First-principles data

transition-state theory on PBEsol with r2SCAN+rVV10's prefactor predicts that a single Au adatom on Cu(100) under 1.5% of biaxial compression (remark: not checked against measurements; the prefactor is assumed, and may be tenfold off) has a kex per path, adatom ↔ surface atom (T = 25 °C) of 8e-07 s⁻¹, a kex per path, adatom ↔ surface atom (T = 100 °C) of 0.0040 s⁻¹, a kex per path, adatom ↔ surface atom (T = 250 °C) of 65 s⁻¹ and a kex per path, adatom ↔ surface atom (T = 400 °C) of 14000 s⁻¹.